Compound & System & Theory & Remark & ²H quadrupole coupling C_Q (eQV_zz/h) [MHz] & EFG asymmetry parameter η \\
\hline
InGaZnO4 (amorphous, low density, 5.24 g/cm³) & H atom (neighbours Ga at 1.68 Å (which has 4 O), Zn at 1.97 Å (2 O); nearest O at 2.55 and 2.59 Å) at an O vacancy holding one H (charge -1; as H on metal; the missing O was bonded to 1 In, 1 Ga and 1 Zn; nearest metals Zn at 1.5 Å, Ga at 1.9 Å, In at 2.2 Å, Zn at 2.7 Å and In at 3.1 Å) & r²SCAN & such values missed their lab check, which had only other elements; a learned potential made the glass; metals trap two of the electrons, and in HSE06 such forms are almost never as stable as charge +1 & 0.051 & 0.22 \\
amorphous InGaZnO_x (In/Ga/Zn molar ratio 1/3/6) & H atom (of a hydroxyl; nearest O at 0.976 and 2.44 Å; its O has Ga at 2.06 Å (which has 5 O), Zn at 2.07 Å (4 O), In at 2.36 Å (5 O); H at 1.70 Å) at an O vacancy holding two H (charge +2; as one H on metal and a hydroxyl; the missing O was bonded to 1 In, 1 Ga and 1 Zn; nearest metals Ga at 2.1 Å, Zn at 2.5 Å, In at 2.7 Å, Zn at 3.3 Å and Ga at 3.5 Å) & r²SCAN & such values missed their lab check, which had only other elements; a learned potential made the glass & 0.267 & 0.04 \\
amorphous InGaZnO_x (In/Ga/Zn molar ratio 1/2/1) & H atom (neighbours Zn at 1.67 Å (which has 3 O), Ga at 1.86 Å (4 O); nearest O at 2.47 and 2.63 Å) at interstitial H (charge -1; as H on metal; nearest metals Zn at 1.7 Å, Ga at 1.9 Å, Zn at 2.6 Å, Ga at 2.9 Å and In at 3.0 Å) & HSE06 on r2SCAN geometries & such values missed their lab check, which had only other elements; a learned potential made the glass; usually not the lowest form at this charge; includes a lasting rearrangement of the glass & 0.059 & 0.24 \\
amorphous In-Ga-Zn oxide (In:Ga:Zn = 3:1:1) & H atom (neighbours Zn at 1.68 Å (which has 3 O), In at 1.83 Å (5 O); nearest O at 2.66 and 2.77 Å) at an O vacancy holding one H (charge -1; as H on metal; the missing O was bonded to 3 In; nearest metals In at 1.8 Å, In at 2.0 Å, In at 2.5 Å, Zn at 2.6 Å and In at 3.6 Å) & r²SCAN & such values missed their lab check, which had only other elements; a learned potential made the glass; metals trap two of the electrons, and in HSE06 such forms are almost never as stable as charge +1 & 0.076 & 0.15 \\
amorphous InGaZnO_x (In/Ga/Zn molar ratio 2/1/1) & H atom (neighbours Ga at 1.71 Å (which has 3 O), In at 1.96 Å (5 O); nearest O at 2.74 and 2.80 Å) at an O vacancy holding one H (charge +1; as H on metal; the missing O was bonded to 3 In and 1 Ga; nearest metals In at 2.0 Å, Ga at 2.0 Å, In at 2.7 Å, In at 3.3 Å and Ga at 3.6 Å) & r²SCAN & such values missed their lab check, which had only other elements; a learned potential made the glass & 0.051 & 0.43 \\
amorphous InGaZnO_x (In/Ga/Zn molar ratio 4/2/3) & H atom (of a hydroxyl; nearest O at 0.973 and 2.15 Å; its O has Zn at 1.98 Å (which has 5 O), In at 2.23 Å (5 O), In at 2.38 Å (6 O)) at interstitial H (charge -1; as a hydroxyl; nearest metals Zn at 2.4 Å, In at 2.6 Å, In at 2.6 Å, In at 3.0 Å and In at 3.0 Å) & HSE06 on r2SCAN geometries & such values missed their lab check, which had only other elements; a learned potential made the glass; it may ionize in a larger cell; metals trap two of the electrons, and in HSE06 such forms are almost never as stable as charge +1; includes a lasting rearrangement of the glass & 0.281 & 0.07 \\
indium gallium oxide (amorphous, 3 In per 1 Ga) & H atom (neighbours Ga at 1.67 Å (which has 4 O), In at 2.01 Å (5 O); nearest O at 2.71 and 2.74 Å) at an O vacancy holding one H (charge -1; as H on metal; the missing O was bonded to 3 In and 1 Ga; nearest metals In at 2.0 Å, Ga at 2.1 Å, In at 2.5 Å, In at 3.3 Å and In at 3.6 Å) & r²SCAN & such values missed their lab check, which had only other elements; a learned potential made the glass; it may ionize in a larger cell; metals trap two of the electrons, and in HSE06 such forms are almost never as stable as charge +1; includes a lasting rearrangement of the glass & 0.070 & 0.09 \\
amorphous InGaZnO_x (In/Ga/Zn molar ratio 4/1/1) & H atom (neighbours Ga at 1.58 Å (which has 3 O); nearest O at 2.65 and 2.72 Å) at an O vacancy holding one H (charge +1; as H on metal; the missing O was bonded to 1 In and 2 Ga; nearest metals Ga at 1.8 Å, In at 2.3 Å, Ga at 2.7 Å, In at 3.6 Å and In at 3.6 Å) & HSE06 on r2SCAN geometries & such values missed their lab check, which had only other elements; a learned potential made the glass & 0.070 & 0.12 \\
amorphous InGaZnO_x (In/Ga/Zn molar ratio 1/3/2) & H atom (of a hydroxyl; nearest O at 0.969 and 2.21 Å; its O has Ga at 1.87 Å (which has 5 O)) at interstitial H (charge -1; as a hydroxyl; nearest metals Ga at 2.4 Å, Zn at 2.6 Å, In at 3.0 Å, Ga at 3.1 Å and Zn at 3.3 Å) & r²SCAN & such values missed their lab check, which had only other elements; a learned potential made the glass; metals trap two of the electrons, and in HSE06 such forms are almost never as stable as charge +1; includes a lasting rearrangement of the glass & 0.289 & 0.09 \\
indium gallium oxide (amorphous, 1 In per 1 Ga) & H atom (of a hydroxyl; nearest O at 0.982 and 1.79 Å; its O has In at 2.13 Å (which has 6 O), In at 2.13 Å (5 O)) at interstitial H (charge +1; as a hydroxyl; nearest metals Ga at 2.4 Å, In at 2.7 Å, In at 2.8 Å, Ga at 3.1 Å and Ga at 3.3 Å) & HSE06 on r2SCAN geometries & such values missed their lab check, which had only other elements; a learned potential made the glass & 0.239 & 0.07 \\
amorphous In-Ga-Zn oxide (In:Ga:Zn = 2:2:1) & H atom (neighbours Ga at 1.66 Å (which has 4 O), Zn at 1.81 Å (4 O); nearest O at 2.34 and 2.38 Å) at interstitial H (charge -1; as H on metal; nearest metals Ga at 1.7 Å, Zn at 1.8 Å, Zn at 2.7 Å, Ga at 3.0 Å and Ga at 3.1 Å) & HSE06 on r2SCAN geometries & such values missed their lab check, which had only other elements; a learned potential made the glass; usually not the lowest form at this charge & 0.048 & 0.61 \\
amorphous InGaZnO_x (In/Ga/Zn molar ratio 2/1/2) & H atom (of a hydroxyl; nearest O at 1.020 and 1.52 Å; its O has Ga at 1.88 Å (which has 4 O), Zn at 2.03 Å (4 O), Zn at 2.14 Å (6 O)) at interstitial H (charge +1; as a hydroxyl; nearest metals Ga at 2.3 Å, Ga at 2.3 Å, Zn at 2.7 Å, In at 2.8 Å and Zn at 3.0 Å) & HSE06 on r2SCAN geometries & such values missed their lab check, which had only other elements; a learned potential made the glass & 0.148 & 0.04 \\